Simulation summary

Task: estimate the r2SCAN-L result for B substituting for C in Zr3V3C (Fd-3m) (1 in 4) (remark: doubtful: it includes the strain energy of another functional's geometry).
Answer: substitution energy E_sub 1.20 eV

Q: What does r2SCAN+rVV10 give for Ga replacing Ti in ordered Zr0.5Ti0.5Se2 (P2/m) (substitution level 1/4)?
A: The substitution energy E_sub is 3.31 eV.

Task: estimate the DFT (r2SCAN) result for Cd replacing Cu in elpasolite Rb2NaCuF6 (substitution level 1/4).
Answer: substitution energy E_sub 0.60 eV

Q: What does r2SCAN+rVV10 give for In replacing Sn in ζ′-Au5Sn (substitution level 1/4) (remark: doubtful)?
A: The substitution energy E_sub is -0.44 eV.